Computed values

We ran DFT (PBEsol) on 20 µm of 2H-AlGaN2, doped to 3.7e15 cm⁻³ and found that its mixing energy relative to the binary end members is 7.9 meV per atom.
We ran DFT (PBEsol) on AlIn3As4 strained by +1.1% and found that its mixing energy relative to the binary end members is 7.7 meV per atom.
When GaIn3As3P strained by −1% is calculated with DFT (PBEsol), the mixing energy relative to the binary end members is 33.9 meV per atom.
When AlIn3Sb4 strained by −0.6% is calculated with DFT (PBEsol), the mixing energy relative to the binary end members is 4.7 meV per atom.
When In2AsP with a thickness of 1 µm and a doping concentration of 2 × 10¹⁵ cm⁻³ is calculated with DFT (PBEsol), the mixing energy relative to the binary end members is 5.9 meV per atom.
We ran DFT (PBEsol) on 1.4 µm of AlInAs2, doped to 3e16 cm⁻³ and found that its mixing energy relative to the binary end members is 10.8 meV per atom.
We ran DFT (PBEsol) on a cubic (3C) GaN layer with a thickness of 10 µm and a doping density of 2 × 10¹⁵ cm⁻³ and found that its mixing energy relative to the binary end members is 6.5 meV per atom.
We ran DFT (PBEsol) on Ga2AsSb strained by +2% and found that its mixing energy relative to the binary end members is 31.5 meV per atom.
We ran DFT (PBEsol) on a 9-µm-thick wurtzite BP drift layer doped at 2×10¹⁵ cm⁻³ and found that its mixing energy relative to the binary end members is 7.2 meV per atom.
When 0.5 µm of Al3GaAs3P, doped to 1e15 cm⁻³ is calculated with DFT (PBEsol), the mixing energy relative to the binary end members is 11.5 meV per atom.
When a cubic (3C) BN layer with a thickness of 4 µm and a doping density of 4 × 10¹⁵ cm⁻³ is calculated with DFT (PBEsol), the mixing energy relative to the binary end members is 0.0 meV per atom.
We ran DFT (PBEsol) on 1-µm-thick AlGa3P4 doped at 3×10¹⁶ cm⁻³ and found that its mixing energy relative to the binary end members is 3.1 meV per atom.